compound & space group & case & theory & remark & result \\
\hline
cubic diamond (carbon) & - & $\mathrm{Be_{C}}$–$\mathrm{Vac_{C}}$, net spin 0 μB at charge 0 and 1 μB at charge -1 & HSE06 hybrid DFT & such values missed their lab check & emission linewidth at 0 K for hole capture by the -1 charge state 0.18 eV \\
hexagonal lanthanum(III) oxide & - & $\mathrm{C_{O}}$, net spin 1 μB at charge +1 and 2 μB at charge 0, in a metastable form at charge +1 & HISS & one charge is never the lowest (negative U); a lower electronic state was found; the host also self-traps holes; such values missed their lab check & emission linewidth at 0 K for hole capture by the 0 charge state 0.42 eV \\
alpha-aluminium oxide & - & $\mathrm{Ta_{i}}$, net spin 0 μB at charge +3 and 1 μB at charge +2, in a metastable form at charge +2 & DD-r²SCAN & one charge is never the lowest (negative U); it has rearranged away from the named sites; such values missed their lab check & free-to-bound emission linewidth at 0 K (electron capture in charge state +3) 0.69 eV; emission linewidth at 0 K for hole capture by the +2 charge state 0.71 eV \\
rock salt magnesium monoxide & - & $\mathrm{Hg_{Mg}}$, net spin 2 μB at charge +2 and 1 μB at charge +1 & HISS & such values missed their lab check & free-to-bound emission linewidth at 0 K (electron capture in charge state +2) 0.69 eV \\
bixbyite yttrium(III) oxide & - & $\mathrm{Co_{Y}}$, on the Y site with 6 O neighbours at a mean 2.28 Å, net spin 3 μB at charge +1 and 4 μB at charge 0, in a metastable form at charge +1 & HSE06 hybrid DFT & the same atoms are lower as another defect; such values missed their lab check & free-to-bound emission linewidth at 0 K (electron capture in charge state +1) 0.55 eV \\
zinc-blende GaAs & F-43m & As on Ga's site next to a vacancy of Ga, net spin 2 μB at charge +1 and 1 μB at charge 0 & r2SCAN meta-GGA & the same atoms are lower as another defect; the spin is unsure; depends on the cell's size; such values missed their lab check & free-to-bound emission linewidth at 0 K (electron capture in charge state +1) 0.09 eV \\
β-gallia & C2/m & $\mathrm{P_{O}}$, on the O site with 3 Ga neighbours at a mean 1.91 Å, net spin 0 μB at charge +3 and 1 μB at charge +2, in a metastable form at charge +3 & HISS & it has rearranged away from the named sites; one charge is never the lowest (negative U); one vibration describes it poorly; the host also self-traps holes; such values missed their lab check & emission linewidth at 0 K for hole capture by the +2 charge state 0.40 eV \\
α-quartz silicon(IV) oxide & P3$_2$21 & $\mathrm{P_{Si}}$–$\mathrm{Vac_{Si}}$, net spin 1 μB at charge -2 and 0 μB at charge -3, in a metastable form at charge -2 & DD-r²SCAN & one charge is never the lowest (negative U); an unsure charge correction; such values missed their lab check & free-to-bound emission linewidth at 0 K (electron capture in charge state -2) 0.61 eV; emission linewidth at 0 K for hole capture by the -3 charge state 0.62 eV \\
4H-carborundum & - & $\mathrm{Si_{C}}$–$\mathrm{O_{i}}$, on the quasi-cubic site of C, net spin 1 μB at charge +3 and 0 μB at charge +2 & DD-r²SCAN & one charge is never the lowest (negative U); such values missed their lab check & free-to-bound emission linewidth at 0 K (electron capture in charge state +3) 0.42 eV \\
rutile (titanium(IV) oxide) & - & $\mathrm{Tc_{Ti}}$, net spin 0 μB at charge +3 and 1 μB at charge +2 & HISS & depends on the cell's size; such values missed their lab check & free-to-bound emission linewidth at 0 K (electron capture in charge state +3) 0.61 eV \\
alpha-gallium mononitride & - & $\mathrm{B_{Ga}}$–$\mathrm{Li_{Ga}}$, net spin 1 μB at charge -1 and 0 μB at charge -2 & HSE06 hybrid DFT & such values missed their lab check & free-to-bound emission linewidth at 0 K (electron capture in charge state -1) 0.49 eV; emission linewidth at 0 K for hole capture by the -2 charge state 0.37 eV \\
diamond cubic Si & Fd-3m & Au on Si's site next to Se on Si's site, net spin 1 μB at charge 0 and 0 μB at charge -1 & DD-r²SCAN & such values missed their lab check & emission linewidth at 0 K for hole capture by the -1 charge state 0.12 eV \\
m-hafnium dioxide & - & $\mathrm{N_{O}}$–$\mathrm{Ta_{Hf}}$, on the O site with 4 Hf neighbours at a mean 2.20 Å, net spin 1 μB at charge -1 and 2 μB at charge -2 & r2SCAN meta-GGA & the pair isn't bound at some charges; one charge would lose its carrier to a band; the host also self-traps holes; such values missed their lab check & emission linewidth at 0 K for hole capture by the -2 charge state 0.48 eV \\
hafnium(IV) silicate & I4$_1$/amd & Hf-site vanadium, net spin 1 μB at charge 0 and 2 μB at charge -1 & HISS & such values missed their lab check & emission linewidth at 0 K for hole capture by the -1 charge state 0.53 eV \\
bixbyite In2O3 & Ia-3 & Mo on In's site next to a vacancy of In, on the In site with 6 O neighbours at a mean 2.19 Å and the In site with 6 O neighbours at a mean 2.19 Å, net spin 0 μB at charge +2 and 1 μB at charge +1, in a metastable form at charge +1 & r2SCAN meta-GGA & one charge is never the lowest (negative U); the host also self-traps holes; such values missed their lab check & emission linewidth at 0 K for hole capture by the +1 charge state 0.43 eV \\
m-zirconium oxide & - & $\mathrm{Ba_{Zr}}$, net spin 1 μB at charge -1 and 0 μB at charge -2 & DD-r²SCAN & one charge is never the lowest (negative U); such values missed their lab check & free-to-bound emission linewidth at 0 K (electron capture in charge state -1) 0.60 eV \\